{"formula": "amorphous InGaZnO4 with a low mass density of 4.75 g cm⁻³", "case": "O atom (bonded to 2 Ga and 1 Zn at 1.84 to 1.95 Å), quenched sample no. 6, free of defects", "xc": "LAK on r2SCAN geometries", "remark": "such values missed their lab check; a learned potential made the glass", "quadrupole coupling C_Q of ¹⁷O [MHz]": 4.57}